First-principles data

When interstitial Al in alpha-Al2O3 [R-3c] (charge 0, spin 1/2, about C3 symmetry, nucleus: O with 3 Al at 1.75 to 1.80 Å, 2.94 Å from the atom with the most spin, mean of 3 alike) is calculated with DD-PBE0 on HSE06 geometries (remark: the state is in doubt), the ¹⁷O A$_{iso}$ is -43.6 MHz, the b(¹⁷O) in A∥ = a + 2b is -7.16 MHz and the Voronoi atomic spin population ρ is 0.050 electrons.
We ran DD-PBE0 on HSE06 geometries on the N$_\text{O}$-Si$_\text{Hf}$ associate in monoclinic hafnium dioxide [P2$_1$/c, #14] (charge +2, spin 1/2, on the O site with 3 Hf at a mean 2.08 Å, about C1 symmetry, nucleus: O with 1 N at 1.36 Å and 2 Hf at 2.07 to 2.18 Å, 1.36 Å from the atom with the most spin) and found that its ¹⁷O A$_{iso}$ is -17.7 MHz, its b(¹⁷O) in A∥ = a + 2b is -31.6 MHz, its electric quadrupole interaction constant eQV_zz/h of O-17 is -10.9 MHz and its Voronoi atomic spin population ρ is 0.173 electrons.
When Al$_\text{Si}$ in quartz (silicon(IV) oxide) [P3$_2$21, #154] (charge 0, spin 1/2, about C1 symmetry, nucleus: O with 1 Si at 1.60 Å and 1 Al at 1.71 Å, 2.67 Å from the atom with the most spin) is calculated with DD-PBE0 on HSE06 geometries (remark: HSE06, which gave the structure, may spread the hole too far), the ¹⁷O A$_{iso}$ is -14.6 MHz, the b(¹⁷O) in A∥ = a + 2b is -9.86 MHz and the Voronoi atomic spin population ρ is 0.053 electrons.
When F on O's site next to a vacancy of Si in Si2N2O [Cmc21] (charge -2, spin 1/2, about C1 symmetry, nucleus: O with 2 Si at 1.61 to 1.63 Å, 2.78 Å from the atom with the most spin) is calculated with PBEsol on HSE06 geometries, the ¹⁷O A$_{iso}$ is 3.23 MHz, the b(¹⁷O) in A∥ = a + 2b is 0.18 MHz, the electric quadrupole interaction constant eQV_zz/h of O-17 is -5.06 MHz and the Voronoi atomic spin population ρ is -0.001 electrons.
When Ge$_\text{Ti}$ in anatase titanium(IV) oxide (charge +1, spin 1/2, about Cs symmetry, nucleus: O with 3 Ti at 1.92 to 2.00 Å, 2.72 Å from the atom with the most spin, mean of 2 alike) is calculated with hybrid DFT (HSE06), the ¹⁷O A$_{iso}$ is -8.41 MHz, the b(¹⁷O) in A∥ = a + 2b is -6.59 MHz, the electric quadrupole interaction constant eQV_zz/h of O-17 is -1.17 MHz, the EFG asymmetry (V$_{xx}$ − V$_{yy}$)/V$_{zz}$ is 0.83, the Voronoi atomic spin population ρ is 0.037 electrons and the spin-up minus spin-down s occupation in the atom's PAW sphere is 0.001 electrons.
We ran PBEsol on HSE06 geometries on Cu on Zn's site in wurtzite ZnO [P63mc] (charge +1, spin 1, about C1 symmetry, nucleus: O with 1 Cu at 1.89 Å and 3 Zn at 2.03 to 2.04 Å, 1.89 Å from the atom with the most spin, mean of 2 alike) and found that its ¹⁷O A$_{iso}$ is -15.8 MHz, its b(¹⁷O) in A∥ = a + 2b is -13.1 MHz, its electric quadrupole interaction constant eQV_zz/h of O-17 is -3.10 MHz and its Voronoi atomic spin population ρ is 0.205 electrons.
When Ir$_\text{Ga}$ in indium gallium zinc oxide (InGaZnO$_4$) [P2/m, #10] (Ga and Zn ordered in rows, charge +3, spin 1/2, about Cs symmetry, nucleus: O with 1 Ir at 1.92 Å and 3 In at 2.30 to 2.33 Å, 1.92 Å from the atom with the most spin) is calculated with r2SCAN on HSE06 geometries (remark: in a test radical the isotropic part was over 25% off the all-electron value), the ¹⁷O A$_{iso}$ is -13.3 MHz and the b(¹⁷O) in A∥ = a + 2b is -16.6 MHz.
We ran PBEsol on HSE06 geometries on Ti$_\text{Sn}$ in tetragonal rutile tin(IV) oxide (charge +1, spin 1/2, about C2v symmetry, nucleus: O with 2 Sn at 2.20 Å and 1 Ti at 2.21 Å, with the most spin) and found that its ¹⁷O A$_{iso}$ is -16.3 MHz, its b(¹⁷O) in A∥ = a + 2b is -62.7 MHz, its electric quadrupole interaction constant eQV_zz/h of O-17 is -2.74 MHz and its Voronoi atomic spin population ρ is 0.442 electrons.
We ran PBEsol on HSE06 geometries on N$_\text{O}$ in hafnium zirconate (HfZrO$_4$) [Pc, #7] (polar orthorhombic phase, Hf and Zr in alternate (001) planes, charge +2, spin 1/2, on the O site with 2 Hf and 1 Zr at a mean 2.11 Å, about C1 symmetry, nucleus: O with 2 Zr at 2.05 to 2.16 Å and 1 Hf at 2.10 Å, 2.57 Å from the atom with the most spin) and found that its ¹⁷O A$_{iso}$ is -8.52 MHz, its b(¹⁷O) in A∥ = a + 2b is -7.23 MHz, its electric quadrupole interaction constant eQV_zz/h of O-17 is 1.41 MHz and its Voronoi atomic spin population ρ is 0.046 electrons.
When N on O's site next to a vacancy of O in HfSiO4 [I41/amd] (charge +2, spin 1/2, about Cs symmetry, nucleus: O with 1 Si at 1.63 Å and 2 Hf at 2.09 to 2.35 Å, 2.91 Å from the atom with the most spin, mean of 2 alike) is calculated with r2SCAN on HSE06 geometries (remark: in a test radical the isotropic part was over 25% off the all-electron value), the ¹⁷O A$_{iso}$ is -6.09 MHz and the b(¹⁷O) in A∥ = a + 2b is -2.95 MHz.
When interstitial Zr in monoclinic ZrO2 [P21/c] (charge +3, spin 1/2, about C1 symmetry, nucleus: O with 3 Zr at 2.01 to 2.10 Å, 4.0 Å from the atom with the most spin) is calculated with r2SCAN on HSE06 geometries (remark: in a test radical the isotropic part was over 25% off the all-electron value), the ¹⁷O A$_{iso}$ is -2.32 MHz and the b(¹⁷O) in A∥ = a + 2b is -2.79 MHz.
We ran r2SCAN on HSE06 geometries on Vac$_\text{Mg}$ in magnesium monoxide (MgO) (charge 0, spin 1, about D4h symmetry, nucleus: O with 5 Mg at 2.14 to 2.23 Å, with the most spin, mean of 2 alike) (remark: HSE06, which gave the structure, may spread the hole too far; in a test radical the isotropic part was over 25% off the all-electron value) and found that its ¹⁷O A$_{iso}$ is -38.6 MHz and its b(¹⁷O) in A∥ = a + 2b is -45.7 MHz.
We ran DD-PBE0 on HSE06 geometries on a vacancy of O in alpha-quartz GeO2 [P3121] (charge +1, spin 1/2, about C1 symmetry, nucleus: O with 2 Ge at 1.74 to 1.77 Å, 1.77 Å from the atom with the most spin, the lower in isotropic coupling's size of 2 such) (remark: this charge is never the stable one) and found that its ¹⁷O A$_{iso}$ is -29.8 MHz, its b(¹⁷O) in A∥ = a + 2b is -21.9 MHz, its electric quadrupole interaction constant eQV_zz/h of O-17 is -6.85 MHz and its Voronoi atomic spin population ρ is 0.120 electrons.
When a vacancy of Zr in ZrSiO4 [I41/amd] (charge -3, spin 1/2, about Cs symmetry, nucleus: O with 1 Si at 1.69 Å and 1 Zr at 2.37 Å, with the most spin) is calculated with PBEsol on HSE06 geometries (remark: this charge is never the stable one; the state is in doubt), the ¹⁷O A$_{iso}$ is -16.0 MHz, the b(¹⁷O) in A∥ = a + 2b is -88.1 MHz, the electric quadrupole interaction constant eQV_zz/h of O-17 is -9.00 MHz and the Voronoi atomic spin population ρ is 0.607 electrons.
We ran r2SCAN on HSE06 geometries on the N$_\text{O}$-Si$_\text{In}$ associate in bixbyite indium sesquioxide [Ia$\bar{3}$, #206] (charge +1, spin 1/2, on the In site with 6 O at a mean 2.19 Å, about C1 symmetry, nucleus: O with 1 Si at 1.68 Å and 2 In at 2.44 to 2.45 Å, 2.86 Å from the atom with the most spin) (remark: this charge is never the stable one; in a test radical the isotropic part was over 25% off the all-electron value) and found that its ¹⁷O A$_{iso}$ is -6.14 MHz and its b(¹⁷O) in A∥ = a + 2b is -4.90 MHz.